crystal & symmetry & system & method & remark & result \\
\hline
KIrF₆ (potassium iridium fluoride) & R3̄ & (112̄0) facet, F-terminated, with F, F and KIr beneath & r²SCAN & - & filled surface-state level above E_v 0.17 eV; average surface stress (f_xx + f_yy)/2 (positive in tension) 0.1 N/m \\
Ca2P2S6 & P21/c & As on S's site, site 4e at 0.27 0.69 0.95 & HSE06 & further charges may be stable & (3+/+) charge transition level above the VBM 0.53 eV; (3+/+) charge transition level below the CBM 3.70 eV; (+/0) charge transition level above the VBM 1.59 eV; (+/0) charge transition level below the CBM 2.63 eV; (0/-) charge transition level above the VBM 1.83 eV; (0/-) charge transition level below the CBM 2.40 eV \\
AgVP₂Se₆ & P1 & diffusion of interstitial Ag, ion charge: 1, path: the easiest that leads in all three directions & r2SCAN+rVV10 on a learned potential's paths & - & migration barrier E_m for 3D percolation 0.59 eV \\
MgSeO₄ & Cmcm & substitutional N impurity at the O site (N_O), 8g site at fractional coordinates 0.25, 0.47, 0.25, in equilibrium with the competing phases the host would decompose into & r2SCAN with HSE06 band edges & further charges may be stable & formation energy at the VBM for charge state 0 5.06 eV; formation energy at the VBM for charge state -1 7.97 eV \\